{"compound": "diamond cubic Si", "space_group": "Fd-3m", "system": "interstitial Fe next to interstitial H, charge +1, spin 1, about Cs symmetry, nucleus: Si with 1 H at 1.64 Å, 4 Si at 2.36 to 2.55 Å and 1 Fe at 2.44 Å, 2.44 Å from the atom with the most spin", "method": "DD-PBE0 on HSE06 geometries", "remark": "the isotropic part lacks core polarization", "²⁹Si a_iso [MHz]": 19.2, "anisotropic part b of the silicon-29 hyperfine interaction (where A∥ = a + 2b) [MHz]": -2.25}